DFT results

ωB97M-V/SMD//B3LYP-D4 run on the aqueous cleavage of the Si-H bond of Si(OSiH3)(SiH3)2-H (a cluster model of silicon's native oxide) by F⁻, 3 further explicit waters, etchant at 1 mol/L, associative path (remark: this method missed its lab check; no saddle was found, so a constrained structure stands in for it) finished: electronic energy of the first transition state relative to the separated reactants (Si-F forms) = -22.4 kJ/mol
ωB97M-V/SMD//B3LYP-D4 run on H3PO4-promoted aqueous-phase hydrolysis of the Si-O linkage in the SiF3-OSi(OH)2F cluster representing SiO2, with 3 extra explicit water molecules and 1 M etchant, via an associative route (remark: this method missed its lab check; no saddle was found, so a constrained structure stands in for it) finished: electronic energy of the first transition state relative to the separated reactants (Si-O forms) = -30.2 kJ/mol
ωB97M-V/SMD//B3LYP-D4 run on Ge–Si bond cleavage in Ge(SiH3)2(OH)-SiH3 (a cluster model of SiGe) by OH⁻ in aqueous solution, microsolvated by 3 additional H2O, c(etchant) = 1 mol/L, direct path without an adduct (remark: this method missed its lab check; no saddle was found, so a constrained structure stands in for it) finished: electronic energy of the first transition state relative to the separated reactants (Ge-O forms, Ge-Si breaks and H transfer) = 21.3 kJ/mol
ωB97M-V/SMD//B3LYP-D4 run on aqueous cleavage of the Si-F bond of Si(OSiH3)3-F (a cluster model of fluorinated SiO2) by OH⁻, with 3 extra explicit water molecules and 1 M etchant, via an associative route (remark: this method missed its lab check; no saddle was found, so a constrained structure stands in for it) finished: electronic energy of the first transition state relative to the separated reactants (Si-O forms) = -26.6 kJ/mol
ωB97M-V/SMD//B3LYP-D4 run on aqueous reaction in which H2O2 oxidizes SiF3-H at its Si–H bond, stepwise oxidation mechanism, 3 additional explicit waters, etchant concentration 1 mol/L (remark: this method missed its lab check; no saddle was found, so a constrained structure stands in for it) finished: electronic energy of the first transition state relative to the separated reactants (Si-O forms and H transfer) = -18.2 kJ/mol
ωB97M-V/SMD//B3LYP-D4 run on HF2⁻-induced Ge–O bond breaking in the oxidized-SiGe model compound GeF3-OSiH3 in water, with 3 extra explicit water molecules and 1 M etchant, via an associative route (remark: this method missed its lab check; no saddle was found, so a constrained structure stands in for it) finished: electronic energy of the first transition state relative to the separated reactants (Ge-F forms) = -28.2 kJ/mol
ωB97M-V/SMD//B3LYP-D4 run on the aqueous cleavage of the Si-Br bond of SiH2(SiH3)-Br (a cluster model of silicon after a halogen's etch) by HF2⁻, 3 further explicit waters, etchant at 1 mol/L, associative path (remark: this method missed its lab check; no saddle was found, so a constrained structure stands in for it) finished: electronic energy of the first transition state relative to the separated reactants (Si-F forms) = -23.1 kJ/mol
ωB97M-V/SMD//B3LYP-D4 run on HF-facilitated reaction of water with SiH3-F that breaks the Si–F bond in aqueous solution, with 3 extra explicit water molecules and 1 M etchant, via an associative route (remark: this method missed its lab check; no saddle was found, so a constrained structure stands in for it) finished: electronic energy of the first transition state relative to the separated reactants (Si-O forms) = -13.7 kJ/mol
ωB97M-V/SMD//B3LYP-D4 run on oxidation by the HO2⁻ anion in water of the Si-Ge bond in a Si(OSiH3)2(GeH3)-GeH3 cluster representing SiGe with a native oxide layer, stepwise oxidation mechanism, 3 additional explicit waters, etchant concentration 1 mol/L (remark: this method missed its lab check; no saddle was found, so a constrained structure stands in for it) finished: electronic energy of the first transition state relative to the separated reactants (Si-O forms) = -27.7 kJ/mol
ωB97M-V/SMD//B3LYP-D4 run on H3O⁺-mediated Si–N hydrolysis in the SiN_x cluster model Si(NH2)3-NHSiF3 in aqueous acid, with 3 extra explicit water molecules and 1 M etchant, via an associative route (remark: this method missed its lab check; the vibrations don't confirm a saddle) finished: electronic energy of the first transition state relative to the separated reactants (Si-O forms) = -69.6 kJ/mol
ωB97M-V/SMD//B3LYP-D4 run on oxidation of the Si–Si bond in the silicon cluster model Si(SiH3)F2-SiH3 by ClO⁻ in aqueous solution, stepwise oxidation mechanism, 3 additional explicit waters, etchant concentration 1 mol/L (remark: this method missed its lab check; no saddle was found, so a constrained structure stands in for it) finished: electronic energy of the first transition state relative to the separated reactants (Si-O forms) = -33.6 kJ/mol
ωB97M-V/SMD//B3LYP-D4 run on Ga–P bond oxidation in Ga(OH)2(H2O)-PH2 (GaP cluster model) by aqueous Br2, stepwise oxidation mechanism, 3 additional explicit waters, etchant concentration 1 mol/L (remark: this method missed its lab check; no saddle was found, so a constrained structure stands in for it; includes the metal's uptake of water; the metal may hold too few waters) finished: electronic energy of the first transition state relative to the separated reactants (P-Br forms and Br-Br breaks) = -57.9 kJ/mol, electronic energy of the second transition state relative to the separated reactants (P-Br forms) = -211.8 kJ/mol
ωB97M-V/SMD//B3LYP-D4 run on Ge–Si bond cleavage in GeH(SiH3)2-SiH3 (a cluster model of SiGe) by OH⁻ in aqueous solution, microsolvated by 3 additional H2O, c(etchant) = 1 mol/L, direct path without an adduct (remark: this method missed its lab check; no saddle was found, so a constrained structure stands in for it) finished: electronic energy of the first transition state relative to the separated reactants (Ge-O forms and Ge-Si breaks) = 65.4 kJ/mol
ωB97M-V/SMD//B3LYP-D4 run on the aqueous cleavage of the Ge-H bond of GeH(SiH3)F-H (a cluster model of SiGe) by HF2⁻, 3 further explicit waters, etchant at 1 mol/L, associative path (remark: this method missed its lab check; no saddle was found, so a constrained structure stands in for it) finished: electronic energy of the first transition state relative to the separated reactants (Ge-F forms) = -19.1 kJ/mol